{"compound": "MgZn2Te3", "space_group": "Cmc21", "method": "HSE", "remark": "doubtful: it includes the strain energy of another functional's geometry", "energy of mixing from ZnTe and MgTe in the P63mc structure [meV/atom]": 7.107}